First-principles data

Hf_Ga-substituted α-Ga2O3 (R-3c) at an Hf fraction of 1.56% on the Ga site, 6.5×10²⁰ cm⁻³, neutral dopants in a periodic supercell, undoped r2SCAN lattice parameters, without SOC
functional: LAK on r²SCAN geometries
remark: not checked against measurements
mean energy of the Hf d level in the conduction band (above the valence band edge): 6.32 eV
bottom of the Hf d level in the conduction band (above the valence band edge): 6.18 eV
top of the Hf d level in the conduction band (above the valence band edge): 6.53 eV
filling of the Hf d level in the conduction band: 0.0 %
share on Hf of the Hf d level in the conduction band: 58 %

bulk GaN (P63mc) in which hafnium occupies 2.78% of the gallium positions (impurity density 1.2×10²¹ cm⁻³), neutral dopants in a periodic supercell, undoped r2SCAN lattice parameters, without SOC
functional: HSE06 on r²SCAN geometries
remark: not checked against measurements
mean energy of the Hf d level in the conduction band (above the valence band edge): 5.53 eV
bottom of the Hf d level in the conduction band (above the valence band edge): 5.25 eV
top of the Hf d level in the conduction band (above the valence band edge): 5.84 eV
filling of the Hf d level in the conduction band: 0.0 %
share on Hf of the Hf d level in the conduction band: 51 %